Cs2K2H3Br (Pmmm); PBEsol; formation energy: -0.56 eV per atom
Sc3Al2AgSe8 (R3m); SCAN+rVV10; formation energy: -1.36 eV per atom
Zn2As (P4/nmm); HSE06 (remark: doubtful: it includes the strain energy of another functional's geometry); formation energy: 0.07 eV per atom
ordered Rb0.5K0.5O (C2/c); SCAN+rVV10; formation energy: -1.25 eV per atom
Hf2Ta3Pt (R-3m); rev-vdW-DF2; formation energy: -0.42 eV per atom
Cr2Ru3Ir3 (Fmmm); PET-OMat-S (machine-learned potential); formation energy: -0.08 eV per atom
Zr4PdAu (P4/mmm); SOGGA; formation energy: -0.46 eV per atom
Mg2Zn5S7 (R3m); PET-OMat-S (machine-learned potential); formation energy: -0.98 eV per atom
RhZn2In (I-4m2); MACE-MPA-0 (machine-learned potential); formation energy: -0.25 eV per atom
Cd7Se2Te5 (C2/m); vdW-DF3-opt1 (remark: doubtful: it includes the strain energy of another functional's geometry); formation energy: -0.34 eV per atom
Zr4FeNi (P4/mmm); r²SCAN; formation energy: -0.11 eV per atom
Nb6BiSb (Pm-3); PET-OMAD-S (machine-learned potential); formation energy: -0.18 eV per atom
In3AlAs2P2 (Fmm2); LDA; formation energy: -0.29 eV per atom
Ta3Si (I4/mmm); PBEsol; formation energy: -0.11 eV per atom; vs measured: Ta3Si (P42/n): formation enthalpy -37 kcal/mol (298 K)
AlHfNbO6 (P-31c); r²SCAN; formation energy: -3.10 eV per atom
ordered Cu2Te0.5Se2.5 (I4/m); optB88-vdW (remark: doubtful: it includes the strain energy of another functional's geometry); formation energy: 0.02 eV per atom
CaSnO2S (P4mm); HSE06 (remark: doubtful: it includes the strain energy of another functional's geometry); formation energy: -1.95 eV per atom
Fe2Pd5Pt (I4/mmm); PBEsol; formation energy: -0.11 eV per atom
TiPtAu (P4/nmm); HSE06; formation energy: -0.83 eV per atom
LiYSeTe (P3m1); r²SCAN; formation energy: -1.75 eV per atom
Rh4CuAl5 (P4/mmm); mBEEF (remark: doubtful: it includes the strain energy of another functional's geometry); formation energy: -1.11 eV per atom
palmierite-type Ba3Nb2O8 (R-3m); r²SCAN+rVV10; formation energy: -3.21 eV per atom
KGeP (P63mc); PBEsol+D3; formation energy: -0.33 eV per atom
ordered PdTeSe0.5S0.5 (Pm); LDA; formation energy: -0.39 eV per atom